Within r²SCAN+rVV10, a film of P6₃/mmc Co(0001) on P6̄2m NaO(101̄0) is found to have a shortest distance across of 1.96 Å and an interface dipole of 3.72 eV.

Within r²SCAN+rVV10, Pm-3m TmAu(110) on Pnma ScAlO3(100) is found to have a shortest distance across of 2.12 Å and an interface dipole of 0.52 eV.